Formula & Space group & Case & Theory & Calculated band gap [eV] & experiment \\
\hline
magnesium mercury sulfide (MgHg$_{3}$S$_{4}$) & C2/m, monoclinic & with the lattice vectors of MgHg$_{3}$Se$_{4}$ & GW (G0W0@r2SCAN) & 1.65 & - \\
palladium platinum silicide (PdPtSi) & P4/nmm, tetragonal & - & PBEsol+DMFT & 0.00 & - \\
Ge$_{3}$Si$_{3}$N$_{8}$ & R3, rhombohedral & uniaxial strain ε = -3% along [0001] & TASK & 4.42 & - \\
TiSn2NbSe8 & P3m1 & -3% biaxial strain in the (0001) plane & HSE06+D3(BJ) & 0.00 & - \\
Kr & P6$_{3}$/mmc, hexagonal & uniaxial strain ε = +2% along [1$\bar{1}$00] & ωB97X & 12.91 & unstrained Kr (solid): band gap 11.6 eV (between occupied and unoccupied single-particle bands) \\
Al$_{4}$AsSb$_{3}$ & Fmm2, orthorhombic & - & TASK & 2.06 & - \\
LaPS & Pnma, orthorhombic & uniaxial strain ε = +1.5% along [100] & DFT-PBEsol & 0.26 & - \\
cubic double perovskite CdWSr$_{2}$O$_{6}$ & Fm$\bar{3}$m & - & DFT-r2SCAN & 3.41 & - \\
AmNTe & P4/nmm, tetragonal & - & DFT (LDA) & 0.00 & - \\
barium strontium titanium oxide (Ba$_{2}$Sr$_{4}$TiO$_{8}$) & I4/mmm, tetragonal & - & DD-r2SCANH & 4.84 & - \\
cobalt gallium germanide (Co$_{2}$GaGe) & Fm$\bar{3}$m, cubic & uniaxial strain ε = +0.75% along [111] & PBEsol+DMFT & 0.00 & - \\
Ag$_{2}$ZnSiS$_{4}$ & Pc, monoclinic & uniaxial strain ε = -1.5% along [010] & SCAN0 & 3.87 & unstrained Ag2ZnSiS4 (Pc): optical gap 3.28 eV \\